DFT results

Compound, Symmetry, Theory, Remark, Volume [Å³/atom]
TiNi3Al4, I4/mmm, MEAM (force field), doubtful: it relaxed to a cell whose proportions differ from the given one's by over 8%, 13
AsBr6La6Sb2, "P-31m, #162", r²SCAN+D3(BJ), -, 34
AuBaMg2Pt, "I4mm, #107", r²SCAN+D3(BJ), -, 23
AlCu4, "I4/m, #87", EAM (force field), -, 13
AgCu4Pd2, "Cm, #8", PET-OMat-S (machine-learned potential), -, 14
CaCuSi2, "Cmcm, #63", DFT-PBEsol, -, 18
AlIr3V2, "P4/mmm, #123", r²SCAN+SOC, -, 14
Pb3Se4Zn, "Pm-3m, #221", MACE-MPA-0 (machine-learned potential), -, 28
Pb2SeTe, "Pmma, #51", DFT-PBEsol, -, 31
Nb5Ta8, "P-1, #2", DFT (r2SCAN), -, 18
Cu2SiTe4Zn, "Fmm2, #42", DFT-PBEsol, -, 26
Al4AsPSb2, "P3m1, #156", PET-OMAD-S+D3(BJ) (machine-learned potential), -, 24
AlO3Sr, "Pm-3m, #221", r²SCAN-L, -, 11
Bi2BrClO2, "P4mm, #99", r²SCAN+D3(BJ), -, 20
Ba2FeO6Sr, "I4/m, #87", DFT-PBEsol, -, 15
In2Rh3S2, "R-3m, #166", mBEEF, -, 18
OsSbTe, P21/c, PET-OMat-S (machine-learned potential), -, 23
AgCu3Rh2, "P4/mmm, #123", DFT (r2SCAN), -, 13
Co12Nb3Ta, "Im-3m, #229", DFT (r2SCAN), -, 12
As2Ga4PSb, "P-4m2, #115", DFT (r2SCAN), -, 24
SbSn2Te4, "Fdd2, #43", DFT (r2SCAN), -, 35
AlIn3N4, "Amm2, #38", r²SCAN+D3(BJ), -, 15
Ag2Cu7, Immm, DFT (r2SCAN), -, 13
FeMn2Ni4Pt, "Cmmm, #65", r²SCAN+rVV10, -, 12